Simulation summary

Crystal  Space group  Case  Method  Remark  Calculated band gap [eV]  observed
Au1 Co4 Ta1  F$\bar{4}$3m, cubic  no spin  HSEsol  -  0.0  -
As2 Er1 Pd1  P4/nmm, tetragonal  on the lattice of UPdAs2  HISS  -  0.0  -
ordered Cd$_{0.5}$Hg$_{0.5}$S  Pna2$_1$, orthorhombic  +1.5% biaxial strain in the (001) plane, other dimensions held  DD-r2SCANH+SOC  -  1.5  -
Ba2ZrS2Te2  I4/mmm  +3% uniaxial strain along [001]  PBEsol  -  0.0  -
Ni2Pd  P2/m  -  PBEsol+DMFT  -  0.0  -
Ni1 Ta5 W4  P4/mmm, tetragonal  -  HSE06  -  0.0  -
C6 Cl2 N2 S4  P2$_1$/c, monoclinic  at 6 GPa  HSE06+D3(BJ)  -  0.8  -
WC-type TaC  -  -  PBEsol  -  0.0  -
Nb1 Se4 Sn1  -  freestanding sheet, +2% biaxial strain in its plane  r2SCAN  -  0.0  -
Ag1 Sn1  P6/mmm, hexagonal  -  SCAN+rVV10  -  0.0  -
As7 Ga1 In6  R3, rhombohedral  on the lattice of In6GaP7  HISS  -  1.6  -
Nb2Co2SiGe  P-4m2  +2.4% uniaxial strain along [001], other dimensions held  HSE06  -  1.6  -
Ca2 Cr1 O4  I4/mmm, tetragonal  +4.5% shear strain between [110] and [001]  PBEsol+SOC  -  0.0  -
Ba5Sr3Ca2Zn2  Imm2  -  HSE06  -  0.0  -
Pb2STe  R3m  +1% biaxial strain in the (0001) plane  HSE06  -  1.0  -
Mo1 Pt3 Si5  P3m1, trigonal  -  HSE06  -  0.0  -
TiAg6Al5  Cmmm  +0.5% biaxial strain in the (001) plane  PBEsol  -  0.0  -
O3 Sr1 Ti1  P4mm, tetragonal  -  PBEsol  -  1.9  O3 Sr1 Ti1 (perovskite): band gap 3.2 eV (approximate value)
Fe2 S2 Se1 Te1  Pm, monoclinic  -  HSE06  doubtful  0.3  -
γ-TiAl  P4/mmm, tetragonal  -1% uniaxial strain along [001]  SCAN+rVV10  -  0.0  unstrained TiAl (phase not stated): band gap 0 eV (metallic, no gap)
Br1 H1 S1 Ti1  R3m, rhombohedral  on the lattice of TiSHCl  DSH  -  2.1  -
Co1 Ga1 Mn1  I4mm, tetragonal  -  HSE06  -  0.0  -
K3Rb2AuO2Te  P-4m2  -  HISS  -  2.8  -
Hf1 O4 Pt1  Cmmm, orthorhombic  started as Cmmm  HSE06+D3  -  2.2  -
Co1 Mo5 Ti2  Pmmm, orthorhombic  +3% uniaxial strain along [100]  r2SCAN  -  0.0  -
TaAg8  I4/mmm  -1.6% biaxial strain in the (001) plane  HSE06  -  0.0  -
O8 Sn1 Sr6  Fm$\bar{3}$m, cubic  -  PBEsol+D3(BJ)  -  2.5  -
Mg5Zn  Amm2  -  HSEsol  -  0.0  -
Cr1 Se4 Te2 W2  P3m1, trigonal  +0.75% biaxial strain in the (0001) plane  GW (G0W0 from PBE)  -  0.7  -
KrF3  P21/c  -  r2SCAN+D3(BJ)  -  3.0  -
Hf4 Ir1  Ibam, orthorhombic  -  BLYP  -  0.0  -
Cu4 Ge2 Hg1 S2 Se6 Zn1  Cm, monoclinic  -  GAM  -  0.0  -